DFT results

Q: What does HSE06 on r2SCAN geometries give for an O atom (bonded to 2 In and 1 Ga; 3.97 Å from the defect) at interstitial H (charge -1; as H on metal; nearest metals In at 1.8 Å, In at 2.1 Å, In at 3.1 Å, In at 3.5 Å and In at 3.7 Å) in amorphous oxide of In and Ga in the atomic ratio 3:1 (remark: such values missed their lab check; a learned potential made the glass; usually not the lowest form at this charge)?
A: The NQCC C_Q for ¹⁷O is 6.33 MHz.